formula  space group  system  method  remark  result
InAl3B4As8  Cm  -  r²SCAN  -  a 6.462 Å; b-axis lattice constant 3.731 Å; unit-cell edge length c 25.12 Å
Mo2SSe3  -  freestanding sheet  GGA-PBEsol  doubtful  VBM depth below vacuum 5.65 eV
rhombohedral Al5In2P3As4  R3m, rhombohedral  silicon dopant on a phosphorus site (next to 4 Al), 1-in-9 replacement  r²SCAN  doubtful  total spin moment ms of the cell 0.998 Bohr magnetons
monoclinic LuLi5 intermetallic  C2/m, monoclinic  -  PET-OMAD-S (machine-learned potential)  -  Hill shear modulus 6.93 GPa; Hill-averaged Young's modulus 18.32 GPa; max. Γ phonon freq. (computed cell) 327.6 cm⁻¹; polycrystalline Poisson's ratio ν (Hill average) 0.323; vL (polycrystal) 3.123 km s⁻¹; vt (polycrystal) 1.597 km s⁻¹
ScVO4  C2/c  Ti substituting for Sc, 1 in 4  LDA+U  -  calculated occupied-unoccupied gap 0.968 eV
tetragonal calcium nickel aluminum silicide Ca2Ni3AlSi4  P-4m2, tetragonal  thallium dopant on an aluminum site, 1-in-4 replacement  HISS  -  density of states N(E) averaged over approximately EF ± 0.4 eV 0.282 states/eV per atom
rhombohedral Al2Ti5C2N  R-3m, rhombohedral  neutral aluminum-site vacancy, 40 atoms per supercell  HSE  -  density of states N(E) averaged over approximately EF ± 0.4 eV 0.342 states/eV per atom
monoclinic copper gallium tungsten oxide CuGaW2O8  C2/c, monoclinic  zinc dopant on a gallium site, 1-in-4 replacement  DD-RSH-CAM  -  calculated occupied-unoccupied gap 2.404 eV; total spin moment ms of the cell 1 Bohr magnetons; maximum spin magnetic moment on a single atom 0.913 Bohr magnetons
triclinic In4AsSb3  P-1, triclinic  neutral antisite antimony on the arsenic sublattice, 32-atom supercell, referenced to the pure elements  GGA-PBEsol  -  ΔEf 0.15 eV
orthorhombic zinc telluride (ZnTe)  Pmmn, orthorhombic  indium dopant on a zinc site (site 1 of 2), 1-in-12 replacement  HSE  doubtful: it includes the strain energy of another functional's geometry  substitution energy E_sub 1.38 eV
TaWC  P-3m1  -  GGA-PBEsol  -  density of states N(E) averaged over approximately EF ± 0.4 eV 0.348 states/eV per atom
rock-salt CdS  Fm-3m  Sb substituting for Cd, 25% Sb  rMGGAC  doubtful: the moment doesn't fit the electron count, so bands are partly filled on this k-mesh  total spin moment ms of the cell 0.563 Bohr magnetons; maximum spin magnetic moment on a single atom 0.157 Bohr magnetons